Computed values

Compound; Space group; Functional; Work function [eV]
LaZrSb (001); P4/nmm, No. 129; r2SCAN; 2.06